Computed values

Crystal, Symmetry, System, Method, Remark, Result, measured
RaNi2As2, I4/mmm, -, DFT-r2SCAN, -, magnetization M 0.00 μB/atom, -
hexagonal CaPdTl, "P-62m, No. 189", -, DFT-r2SCAN, -, crystal density 8.41 g/cm³; E_compound − E_competing phases -33 meV atom⁻¹; cohesive energy 3.37 eV atom⁻¹; total density of states (TDOS) at E_F 0.49 per eV per atom, -
monoclinic SbBr2F, "Cm, No. 8", -, r²SCAN+rVV10, -, frequency of the lowest-lying optic mode at the zone centre 65 cm^-1; top of the phonon spectrum at Γ with the LO–TO correction applied 485 cm^-1, -
monoclinic Ho2ZnTiO6, "P2_1/c, No. 14", -, DFT-PBEsol, -, E_f -3.09 eV atom⁻¹, -
tetragonal Cu4HfS4, "I-42m, No. 121", -, r²SCAN+rVV10, -, frequency of the lowest-lying optic mode at the zone centre 63 cm^-1; top of the phonon spectrum at Γ with the LO–TO correction applied 426 cm^-1; dielectric factor 1/ε∞ − 1/ε0 in the Fröhlich coupling 0.0187, -
triclinic Na7P5O16, "P1, No. 1", -, r²SCAN+rVV10, -, frequency of the lowest-lying optic mode at the zone centre 53 cm^-1; top of the phonon spectrum at Γ with the LO–TO correction applied 1318 cm^-1, -
tetragonal W2Os5BeB2, "P4/mbm, No. 127", -, DFT-r2SCAN, -, E_f -0.20 eV atom⁻¹, -
trigonal Ti7C, "P3m1, No. 156", -, DFT-PBEsol, -, "intrinsic (phonon-limited) resistivity along the easy transport direction at 300 K 52.29 μΩ·cm; ratio of the largest to the smallest principal resistivity 6.68; resistivity due to phonon scattering at 77 K, calculated with Ziman's formula 11.36 μΩ·cm; relative temperature coefficient of the electron-phonon resistivity, d(ln ρ)/dT, at 300 K 0.37 % per K; Drude relaxation time at 300 K 6.8 fs; PBEsol plasma energy 3.13 eV", -
tetragonal ordered Na0.2Li0.8, "I4/m, No. 87", -, anisotropic Eliashberg theory in PBEsol, -, critical temperature within the anisotropic Migdal–Eliashberg formalism 0.0 K, -
delafossite AgInO2, R-3m, -, "an independent-particle absorption spectrum (r²SCAN+rVV10, shifted to HSE06's gap)", -, double refraction for 589 nm light 0.112; n at 589 nm 2.24; computed absorption onset relative to the band gap 1.94 eV, -
orthorhombic NaLi2H3, "Immm, No. 71", -, DFT-r2SCAN, -, atomic volume 10.1 A^3/atom, -
tetragonal Bi5O4S2Cl3, "I4mm, No. 107", -, "r²SCAN+rVV10, averaged at 300 K", -, average effective mass of holes 0.16 mₑ, -
cubic SrIn, "Pm-3m, No. 221", "wavelength: 532, thickness: 10", DFT-PBEsol, -, "CIE 1976 a,b chroma 3; flat-surface absorptance averaged over the solar spectrum 34 %; light transmittance τ_v of a layer of thickness 10 nm under daylight illumination 28 %; spectral bandwidth of optical hyperbolicity 0.00 eV; absolute reflectance anisotropy between polarizations at 532 nm 0 points", -
tetragonal YbCu2P2, "I4/mmm, No. 139", -, DFT-r2SCAN, -, magnetization M 0.00 μB/atom, -
monoclinic Ca2P2S6, "P2_1/c, No. 14", -, "r²SCAN with independent particles and HSE06's gap, where absorption reaches 1 per μm", "by direct transitions alone, 0.13 eV above the indirect gap", threshold energy hν for an absorption coefficient of 1 per micron 4.35 eV, -
BaPtC3, P6/mmm, -, "phonons alone in PBEsol, at 300 K, with spin-orbit coupling", -, phonon-limited electrical resistivity at 300 K including spin-orbit coupling 9.60 μΩ·cm; electronic mean free path ℓ at T = 300 K with spin–orbit interaction 23.7 nm, -
CsTlTeO3, P21/c, -, r²SCAN+rVV10, -, E_f -1.31 eV atom⁻¹, -
zinc-blende silver(II) oxide, -, -, DFT-r2SCAN, -, E_f 0.20 eV atom⁻¹, AgO (P21/c): formation enthalpy = -12 kJ/mol
orthorhombic Dy2Ti3O9, "Pnma, No. 62", -, DFT-r2SCAN, -, atomic volume 11.9 A^3/atom, -
tetragonal RhPdBe2, "P4/mmm, No. 123", -, DFT-r2SCAN, -, crystal density 8.72 g/cm³; E_compound − E_competing phases -12 meV atom⁻¹; cohesive energy 4.96 eV atom⁻¹; total density of states (TDOS) at E_F 0.24 per eV per atom, -
TlLaSe2, R-3m, -, "r²SCAN, of the electrons alone", -, refractive index 2.627; birefringence Δn 0.022, -
cubic mercury indium sulfide, "Fd-3m, No. 227", -, "Pollmann-Büttner model on r²SCAN, with the ions' screening, across the indirect gap", -, indirect exciton binding energy including ionic screening 0.0039 eV, -
monoclinic KSb5S8, "Pc, No. 7", -, "r²SCAN, of the electrons alone, at long wavelengths", -, refractive index 2.910; birefringence Δn 0.533, -
cubic MgRh2Tl, "Fm-3m, No. 225", -, DFT-r2SCAN, -, crystal density 11.18 g/cm³; E_compound − E_competing phases -19 meV atom⁻¹; cohesive energy 3.96 eV atom⁻¹; total density of states (TDOS) at E_F 0.36 per eV per atom, -